Calculated properties

| Formula | Space group | Case | Theory | Remark | Result | experimental value |
|---|---|---|---|---|---|---|
| NbReS2Te2 | #187 | at 2 gigapascals | PBE+D3(BJ) | - | change in volume -3.804 % | - |
| V2Mo2O11 | #166 | - | LDA | - | computed band gap 0.7 eV | - |
| Ga4Al3P7 | #8 | keeping the Ga4Al3As7 lattice | PBEsol | - | hole mass (harmonic mean over directions) 0.222 m_e | - |
| Ga2GeSiO7 | #8 | - | PBEsol | - | computed smallest direct gap 2.803 eV | - |
| WMoCo3Ru3 | #187 | at 20 gigapascals | LDA | - | density of states within about 0.2 eV of the Fermi level 0.754 states/eV per atom | - |
| RhPtAl2 | #123 | biaxially strained by -0.75% in the (001) plane | PBEsol | - | lattice constant a 3.066 Å; lattice constant c 5.790 Å; density 10.73 g/cm³; mean distance to the nearest neighbour 2.597 Å; shortest distance from Pt to its first shell of neighbours 2.629 Å; longest distance from Pt to its first shell of neighbours 3.066 Å | - |
| rhombohedral perovskite RbGeI3 | - | - | GW (G0W0 from PBE) | - | computed smallest direct gap 1.473 eV | - |
| Fe2TiO5 | #36 | under uniaxial strain of +3% in the [100] direction | PBE | - | hole mass (harmonic mean over directions) 1.594 m_e; largest spin moment on one atom 3.869 μB; energy relative to the unstrained cell 4.536 meV/atom; uniaxial stress, positive in tension 4.214 GPa | - |
| Ca2Ni6P5 | I4/mmm | -3% uniaxial strain along [001] | PBEsol | - | volume 13 Å³/atom | - |
| HT-clinoenstatite MgSiO3 | - | - | optB88-vdW | - | hole mass (harmonic mean over directions) 3.284 m_e | - |
| HfNb2CN2 | #156 | biaxially strained by -1.5% in the (0001) plane | r2SCAN | - | density of states within about 0.2 eV of the Fermi level 0.392 states/eV per atom | - |
| NbMoS2Se2 | #187 | biaxially strained by +1.5% in the (0001) plane | PBE+D3(BJ) | - | lattice constant a 3.342 Å; lattice constant c 12.14 Å; density 5.811 g/cm³; mean distance to the nearest neighbour 2.506 Å; shortest distance from S to its first shell of neighbours 2.474 Å; longest distance from S to its first shell of neighbours 2.474 Å | - |
| InSbNi2O6 | #146 | biaxially strained by -2% in the (0001) plane | PBEsol | - | volume 11 Å³/atom | - |
| W2S3Se | - | free-standing 2D crystal | PBEsol | doubtful | ionization potential 5.4 eV | - |
| zinc-blende ZnSe | #216 | - | rev-vdW-DF2 | - | electron effective mass 0.09 m_e | electron mass = 0.16 m_e (cubic) |
| WMoSe4 | P-6m2 | -2.25% uniaxial strain along [0001] | PBE+D3(BJ) | - | volume 19 Å³/atom | - |
| NbP | P63/mmc | - | PBEsol | - | density 5.453 g/cm³; mean distance to the nearest neighbour 2.430 Å; lattice constant a 4.208 Å; lattice constant c 4.919 Å; shortest distance from Nb to another atom 2.430 Å | NbP (tetragonal, I41md): density = 6.5 g/cm³ (298 K) |
| AlIn3Bi4 | #215 | - | PBEsol | - | bulk modulus 36 GPa | - |
| ZnGeO3 | #161 | keeping the ZnSnO3 lattice | PBE | - | computed band gap 0.4 eV | - |
| Zn2SSe | P-4m2 | +2.4% biaxial strain in the (110) plane, other dimensions held | revPBE+D3 | - | energy relative to the unstrained cell 12.43 meV/atom; mean in-plane stress, positive in tension 3.691 GPa | - |
| SiGe5N8 | #6 | - | PBE | - | electron effective mass 0.28 m_e | - |
| CoCuAl | P3m1 | - | EAM (force field) | doubtful: it relaxed to a cell whose proportions differ from the given one's by over 8% | elastic constant C44 25.58 GPa; Poisson's ratio (Hill average) 0.338; longitudinal speed of sound in a polycrystal 4.415 km/s; transverse speed of sound in a polycrystal 2.186 km/s; elastic Debye temperature 309.8 K | - |
| LuTaO4 | #13 | under uniaxial strain of +1.5% in the [100] direction | PBE | doubtful | hole mass (harmonic mean over directions) 2.671 m_e | - |
| NiCu2Al3 | P4/mmm | - | PBE | - | density of states within about 0.2 eV of the Fermi level 0.214 states/eV per atom | - |